DFT results

According to r2SCAN+rVV10, UNbO4(OH)2 in P21, monoclinic has an E_f of -2.55 eV/atom. At the r2SCAN+U level, NaNiO2 in Pna21, orthorhombic shows an E_f of -1.20 eV/atom. At the r²SCAN level, Au2HfAl in Fm-3m, cubic shows an E_f of -0.52 eV/atom. At the r2SCAN+U level, Mn3Fe2CrO8 in R3m, rhombohedral shows an E_f of -1.87 eV/atom. According to r2SCAN+rVV10, Li3YI6 in C2 has an E_f of -1.47 eV/atom. At the r2SCAN+U+rVV10 level, FePdCl6 in C2 shows an E_f of -0.80 eV/atom. According to r²SCAN, Hg3Te2I2 in I213, cubic has an E_f of -0.31 eV/atom. At the r²SCAN level, Hf2TiN4 in Imma, orthorhombic shows an E_f of -1.74 eV/atom.